[r2SCAN meta-GGA] Li2Mg3VMo6N12(10-13) surface in No. 162: surface formation energy = 2.58 J m⁻²
[r2SCAN meta-GGA] Li2CuNbS4 in I-4, (112) surface: surface formation energy = 0.37 J m⁻²
[r2SCAN meta-GGA] Fe7B3(20-21) surface in No. 186: surface formation energy = 2.71 J m⁻²
[r2SCAN meta-GGA] Fe6CoIrPt in P-3m1, (01-16) surface: surface formation energy = 2.34 J m⁻²
[r2SCAN meta-GGA] TaRe2C(110) surface in No. 139: surface formation energy = 2.49 J m⁻²
[r2SCAN meta-GGA] FeCo2B(101) surface in No. 62: surface formation energy = 2.69 J m⁻²
[r2SCAN meta-GGA] Sc3Fe2RuGa9 in P4/mmm, (101) surface: surface formation energy = 1.33 J m⁻²
[r2SCAN meta-GGA] CaSiO3(11-20) surface in No. 148: surface formation energy = 1.03 J m⁻²
[r2SCAN meta-GGA] MgBe2P2(01-11) surface in No. 164: surface formation energy = 0.60 J m⁻²
[r2SCAN meta-GGA] Sm2MoMn2FeGe4(103) surface in No. 115: surface formation energy = 1.20 J m⁻²
[r2SCAN meta-GGA] Zn2Co3AlS8 in P-43m, (100) surface, no spin (remark: may be polar): surface formation energy = 0.95 J m⁻²
[r2SCAN meta-GGA] TiTaMn6(210) surface in No. 225: surface formation energy = 2.01 J m⁻²